Simulation summary

reaction Mo(CH3NCH2)(N(CH3)2)3* → Mo(N(CH3)2)3* + CH3NCH2* on Mo(321)
functional: rev-vdW-DF2
molybdenum-nitrogen distance in the activated complex (bond being broken): 2.71 Å
TS imaginary mode frequency with a frozen slab (absolute value): 152 cm⁻¹
net QTAIM charge on the adsorbate in the transition state: -1.35 e
zero-point energy correction to the forward activation energy: -0.13 eV

the reaction Mo(N(CH3)2)* + H* → Mo* + HN(CH3)2* on Si-terminated tetragonal MoSi2(112)
functional: rev-vdW-DF2
remark: the saddle is only one stage's, and another may be higher; DFT didn't follow the whole path
molybdenum-nitrogen distance in the activated complex (bond being broken): 3.14 Å
TS N···H distance (bond formation): 1.03 Å
TS imaginary mode frequency with a frozen slab (absolute value): 128 cm⁻¹
net QTAIM charge on the adsorbate in the transition state: 0.11 e
zero-point energy correction to the forward activation energy: 0.11 eV

bond scission in Mo(C6H6)(NH3)* to give Mo(C6H6)* and NH3* on a β-Mo2N(001) slab terminated by Mo and N atoms
functional: rev-vdW-DF2
molybdenum-nitrogen distance in the activated complex (bond being broken): 2.56 Å
TS imaginary mode frequency with a frozen slab (absolute value): 154 cm⁻¹
net QTAIM charge on the adsorbate in the transition state: -0.77 e
zero-point energy correction to the forward activation energy: -0.06 eV